{"formula": "As2BIn4P3", "sg": "R3m", "xc": "PET-OMat-S (machine-learned potential)", "remark": "without LO-TO splitting", "highest phonon wavenumber at q = 0 (without LO–TO splitting) [1/cm]": 597}
{"formula": "BiNa2O6Ta", "sg": "P4/mmm", "case": "under uniaxial strain of +2% in the [100] direction, other dimensions fixed", "xc": "GGA-PBE", "strain energy per atom [meV atom⁻¹]": 4.901, "tension-positive uniaxial stress [GPa]": 5.896}
{"formula": "GaInN5Y3", "sg": "R3m", "xc": "SevenNet-l3i5 (machine-learned potential)", "C44 [GPa]": 73.49, "Hill-averaged Poisson ratio": 0.333, "longitudinal wave velocity of the polycrystalline aggregate [km s⁻¹]": 6.476, "aggregate shear-wave velocity VS [km s⁻¹]": 3.239, "Debye temperature derived from elastic moduli [K]": 455.1}
{"formula": "AlLaO3", "sg": "Imma", "case": "+2.4% isotropic strain within the (001) plane", "xc": "r2SCAN+D4", "remark": "doubtful", "harmonic mean of the directional hole effective masses [mₑ]": 1.643}
{"formula": "LiPbAs", "sg": "P42/mmc", "xc": "GGA-PBEsol", "K0 [GPa]": 36}
{"formula": "GePb2Sn2", "sg": "Imm2", "xc": "r²SCAN", "formation enthalpy [eV atom⁻¹]": 0.15}
{"formula": "S4SbTa", "sg": "P-6m2", "xc": "rVV10", "remark": "without LO-TO splitting", "highest phonon wavenumber at q = 0 (without LO–TO splitting) [1/cm]": 370}
{"formula": "ZrVN2", "sg": "P-3m1", "case": "-4.5% biaxial strain in the (0001) plane", "xc": "GGA-PBE", "calculated bandgap energy [eV]": 0.00}